dissociation of adsorbed N$_2$H$_4$ into 2 adsorbed NH$_2$ on Ir(111) with 7.8 preadsorbed NH per nm², cell cross-section 1.03 nm^2 / r²SCAN+rVV10//rev-vdW-DF2 (remark: the same calculation in rev-vdW-DF2 missed its lab check on clean surfaces' barriers; the layer rearranges into a higher form than its reference, and a lower one may exist; the barrier may be too high, as the path starts above the reactants' lowest state) / activation energy from the adsorbed reactant: 0.60 eV
wz-AlN:Mg,Hf with 8.33% Mg and 8.33% Hf as percentages of all cation sites, (0001) film, in-plane biaxial strain -2%, a single quasi-random Al$_{40}$Mg$_4$Hf$_4$N$_{48}$ configuration / DFT-LDA (remark: not checked against measurements) / static k value perpendicular to the c-axis at fixed strain: 8.45 / static dielectric tensor component ε$_{33}$ at fixed strain: 10.65
reaction Ni(PF3)4(g) + 3/2 AlH(CH3)2(g) → NiAl(s) + 1/2 Al(CH3)3(g) + 4 PF3(g) + 3/2 CH4(g) / RPBE//rev-vdW-DF2 (remark: this method missed its lab check, putting depositions too far uphill) / electronic contribution to the reaction energy: -1.49 eV / Gibbs free energy of reaction at 200 °C and 1 bar partial pressure of each gas: -3.83 eV / Gibbs free energy of reaction at 300 °C and 1 bar partial pressure of each gas: -4.29 eV / Gibbs free energy of reaction at 400 °C and 1 bar partial pressure of each gas: -4.74 eV
a 2-atom Ru cluster on θ-TaN(0001), with a full layer of NH in the places of the next N, lowest heaped or upright form / DFT (PBEsol) (remark: an idealized termination) / shortest intracluster Ru–Ru distance: 2.03 angstrom / shortest interatomic distance to N in the surface: 2.04 angstrom / cluster charge by Bader (QTAIM) partitioning: 0.29 e / μ$_{spin}$(cluster), Hirshfeld: 0.0 Bohr magnetons / cluster–support adhesion energy, E$_{adh}$ (gas-phase cluster fixed in the adsorbed geometry as reference, positive for binding): 3.23 eV
amorphous InGaZnO4 of low density (4.75 g/cm³), O atom (bonded to 1 In, 1 Ga and 2 Zn at 1.86 to 2.32 Å), defect-free, quenched sample 8 / DFT (r2SCAN) (remark: such values missed their lab check; a learned potential made the glass) / ¹⁷O quadrupole coupling constant (C_Q): -2.19 MHz / asymmetry η$_Q$ of the quadrupole coupling tensor: 0.67
adsorbed layer of Ni atoms on Si-terminated NiSi$_2$(111), cell cross-section 1.15 nm^2 / rev-vdW-DF2 (remark: lies above a mixture of thinner and denser layers in rev-vdW-DF2) / work function at a coverage of 5.2 per nm²: 4.65 eV / mean Bader partial charge summed over each adsorbate, at 5.2 adsorbates per square nanometer: -0.41 e
pair of neutral Pb and Bi atoms in vacuum, lowest-energy state found, classical scattering from the repulsive branch, as a function of c.m. collision energy / scalar-relativistic MP2 (remark: not checked against measurements) / momentum-transfer cross section at 100 eV: 6.42 Å² / momentum-transfer cross section at 300 eV: 4.33 Å²
loss of one H atom from adsorbed CCHCHCHC to the Ru(0001) surface, leaving CCHCCHC* and H* / rev-vdW-DF2 / C-H bond length in the transition state (breaking bond): 1.55 angstrom / rigid-slab imaginary frequency at the first-order saddle point, given as a positive number: 805 1/cm / q$_{ads}$(TS), net Bader charge: -1.29 e / E$_{ZPE}$(TS) − E$_{ZPE}$(IS): -0.21 eV
pre-reaction complex of the gas-phase ligand exchange SiH$_2$Cl$_2$ + Al(C$_2$H$_5$)$_3$ → SiHCl$_2$CH$_2$CH$_3$ + AlH(C$_2$H$_5$)$_2$, singlet spin state / ωB97X-D3(BJ) / Al–H separation for the bond created by the reaction: 3.73 angstrom / Mayer bond index of the Al-H bond that the reaction creates: 0.00
a-In–Ga–Zn–O with cation ratio In:Ga:Zn = 5:1:3, In atom (bonded to 6 O; to 5 O without the defect; 3.40 Å from the defect) at interstitial H (charge -1; as H on metal; nearest metals In at 1.8 Å, Ga at 2.0 Å, Ga at 2.6 Å, Zn at 2.8 Å and In at 3.4 Å) / DFT (r2SCAN) (remark: not checked against measurements; a learned potential made the glass; usually not the lowest form at this charge; without the cell's charged background, about 0.2 eV higher per unit of positive charge; with the core hole its sign may differ) / initial-state In 1s binding energy relative to the average for indium in the defect-free film: 0.16 eV / In 1s binding energy shift in the initial-state approximation, relative to the same atom without the defect: 0.00 eV
short-circuited Mo(111)/Hf$_{0.5}$Zr$_{0.5}$O$_2$(001)/Mo(111) capacitor with a polar Pca2_1 film, 8 cation planes thick, ordered alloy, bcc Mo strained to fit the film, abrupt single-domain model, polarization counted from cubic fluorite, at the interface that the polarization points toward / r²SCAN+rVV10 (remark: not checked against measurements; the electrode is strained by up to 6.3%; an electrode reconstructed) / number of contacts per unit area between film O and electrode Mo atoms: 8.8 per nm² / d$_{min}$(O_film–Mo_electrode): 2.02 angstrom / average O–Mo contact length (O in the film, Mo in the electrode): 2.15 angstrom / number of contacts per unit area between film Hf and electrode Mo atoms: 18.9 per nm² / d$_{min}$(Hf_film–Mo_electrode): 2.80 angstrom / average Hf–Mo contact length (Hf in the film, Mo in the electrode): 3.40 angstrom
perovskite BaZrO3 with 2 Ca for Ba in 8 formula units, one quasi-random cell, stress-free, space group Pmm2 / r²SCAN+rVV10 (remark: not checked against measurements) / average length of the bonds to calcium: 2.597 angstrom / shortest bond distance involving calcium: 2.445 angstrom / Ca-site ECoN: 6.9 / maximum displacement d$_{max}$ of Ca from its ideal site: 0.40 angstrom / average length of the bonds to barium: 2.869 angstrom / shortest bond distance involving barium: 2.657 angstrom
Al$_7$BN$_8$ (Cm), lanthanum substitutional on boron, chemically ordered alloy, growth conditions giving the lowest formation energy, Δμ(La) = -1.24 eV, Δμ(B) = -0.52 eV with respect to elemental La and B / r²SCAN with HSE06 band edges + a polaron self-interaction correction (remark: the host itself is unstable; the chemical potentials are unsure; not converged with the cell's size; not checked against measurements) / formation energy at the VBM for charge state +1: -0.52 eV
gaseous Me-amd, name: the neutral radical of the N,N'-dimethylacetamidinato ligand / ωB97X-D3(BJ) / E$_{ZPE}$: 3.482 eV
Si-I, substitutional tellurium dopant, charge +1, spin 1/2, about Td symmetry, nucleus: Si with 4 Si at 2.36 Å, 4.26 Å from the atom with the most spin, mean of 12 alike / PBEsol on HSE06 geometries (remark: probably depends on the cell's size; sensitive to the k-mesh; rough, as it's sensitive to the k-mesh; the isotropic part lacks core polarization) / ²⁹Si a$_{iso}$: -5.76 MHz / anisotropic part b of the silicon-29 hyperfine interaction (where A∥ = a + 2b): -0.05 MHz
S/Ni(100) with 1.0 S atoms nm⁻² adsorbed on the originally clean surface, removal of one surface atom as Ni(g), 0.96 nm^2 surface supercell / r²SCAN+rVV10 (remark: not checked against measurements; an upper bound; its electronic state is in doubt) / lowest removal energy found among the sites, with any ligands supplied by the surface: 5.75 eV